Calculated properties

- baddeleyite (zirconium oxide), F(O)-Ca(Zr) associate, charge 0, spin 1/2, on the O site with 3 Zr at a mean 2.09 Å, about C1 symmetry, nucleus: Ca with 1 F at 2.23 Å and 6 O at 2.26 to 2.40 Å, part of the defect, 2.36 Å from the atom with the most spin: PBEsol on HSE06 geometries (remark: this charge is never the stable one; the sign means little, as η is near 1) C_Q(⁴³Ca) 2.89 MHz